First-principles data

compound	space group	method	shear modulus [GPa]	Young's modulus [GPa]
LiFe$_{21}$O$_{32}$	C2	r²SCAN+U	69	182